Calculated properties

compound & symmetry & case & functional & result & measured \\
\hline
PtNiSi2 & Pmn21, #31 & (100) face, 7.0-Å-thick slab & GGA-PBEsol & surface energy 1.9 J/m2 & - \\
rock-salt YN & Fm-3m & (001) surface, 14.6 Å film & GGA-PBEsol & ionization potential 3.3 eV & - \\
A-type yttrium oxide & P-3m1, #164 & (11-20) face, 7.3-Å-thick slab & HSE06@PBE & calculated smallest direct gap 4.339 eV & bulk Y2O3 (Ia-3): band gap 5.8 eV \\
beta-tungsten diphosphide & - & (010) face, 22.3-Å-thick slab & r²SCAN & density of states within about 0.2 eV of the Fermi level 0.249 states/eV per atom & - \\
Ga3P2As & P3m1, #156 & - & rSCAN & calculated band gap 1.4 eV & - \\
Na2Re2AsP & P4mm, #99 & neutral Re vacancy, biaxially strained by +3% in the (001) plane, cell of 24 atoms & GGA-PBE & mean outward shift of the defect site's first shell of neighbours -0.006 Å; largest shift of a host atom 0.191 Å & - \\
Pt2SSe2Te & Pm, #6 & neutral Se vacancy (site 1 of 2), supercell size: 24 atoms, reference: pure elements & PBE+D3(BJ) & formation energy 2.1 eV & - \\
RuRhAl2 & P4/mmm & - & GGA-PBEsol & lattice constant a 4.197 Å; lattice constant c 2.978 Å & - \\